Computed values

At the vdW-DF-cx level, Bi2Se2IBr [Pm] (remark: doubtful: it includes the strain energy of another functional's geometry) shows an energy of mixing from BiSeI and BiSeBr in the P21/m structure of 0.206 meV/atom.